First-principles data

* YBeCl (space group P-3m1): anisotropic Eliashberg theory in r²SCAN anisotropic Eliashberg T_c (r2SCAN) 2.4 K
* Ba2AcAu3Si3 (space group P3m1): r²SCAN+rVV10 frequency of the lowest Γ-point optical mode 38 cm⁻¹, highest Γ-point phonon frequency without LO–TO splitting 272 cm⁻¹
* Zr2NCl2 (space group R-3m): r²SCAN+rVV10 D_calc 4.97 g/cc, cohesive energy per atom 5.91 eV/atom, D(E_F) 0.223 per eV per atom
* SrCaO2 (space group R-3m): r²SCAN+rVV10 mean atomic volume 15.3 Å^3/atom
* Li3SiO3F (space group Cmc21): DD-r²SCANH DD-r²SCANH direct–fundamental gap difference E_g,dir − E_g 0.19 eV
* LiRu2Sn (space group Fm-3m): r2SCAN net magnetic moment μ 0.36 μB per atom
* ordered MnSe0.75S0.25 (space group Pm-3m): r²SCAN+rVV10 D_calc 5.33 g/cc, E_compound − E_competing phases 40 meV per atom, cohesive energy per atom 4.06 eV/atom
* AgNO3·H2O (space group P1): r²SCAN+D4 (remark: or more) m*_e along the heaviest axis 50 m_e, hole effective mass in the heaviest direction 50 m_e